[r²SCAN+rVV10] (0 0 1) monoclinic Ti₃Sn₅S₁₂ surface in Pm, outermost layer S, subsurface Sn and, on the other side, outermost layer S, subsurface Sn and S: average surface energy = 0.27 J m⁻², mean tensile surface stress τ (in-plane average) = 0.2 N/m
[r²SCAN] (10-11) hexagonal SrNi₂Ge surface in P6₃/mmc, outermost layer Ge, subsurface Ni and, on the other side, outermost layer Ni, subsurface Ni and Sr: average surface energy = 1.36 J m⁻², mean tensile surface stress τ (in-plane average) = 0.5 N/m
[r²SCAN] (10-10) hexagonal LaAg₃Al₂ surface in P6/mmm, outermost layer Al, subsurface 2 Ag and, on the other side, outermost layer LaAg, subsurface Al: average surface energy = 1.19 J m⁻², mean tensile surface stress τ (in-plane average) = 0.8 N/m
[r²SCAN+rVV10] Zn2MnTe3 in Cc, (010) surface, ending in Zn2Te2 over ZnMnTe2 and, on the other side, ending in ZnMnTe2 over ZnMnTe2: average surface energy = 0.46 J m⁻², mean tensile surface stress τ (in-plane average) = 0.3 N/m